Simulation summary

Within DFT (r2SCAN), Cu5PdSi2 (Immm, #71) is found to have a bulk elastic modulus of 163 GPa.

Co2Ba2Ge2N (P-1, #2) was studied in DFT (r2SCAN), where its 5p-projected electron count per Ba site in the occupied bands equals 6.0, its EF-referenced center of mass of the occupied Ba 5p partial DOS equals -13.66 eV, its 3d-projected electron count per Co site in the occupied bands equals 7.8, its EF-referenced center of mass of the occupied Co 3d partial DOS equals -2.22 eV, its 4s-projected electron count per Ge site in the occupied bands equals 1.6 and its EF-referenced center of mass of the occupied Ge 4s partial DOS equals -8.59 eV.